Q: What does TASK give for a tungsten vacancy near the interface of h-BN on monolayer WSe2 (3.2 Å deep in single-layer WSe2 (interface 2), Se-coordinated site, CN = 6) (remark: one site in one model; shallow levels aren't counted; includes a wider rearrangement of the stack; the carrier is trapped on other atoms nearby)?
A: The stable charge with the Fermi level at the VBM of monolayer WSe2 is 0.00 e and the stable charge with the Fermi level at the CBM of monolayer WSe2 is -2 e.